Within DFT (r2SCAN), tetragonal SrYGa₂ in P4/mmm is found to have an ε2^inter(3 eV) of 10 and an ε2^inter(5 eV) of 5.1.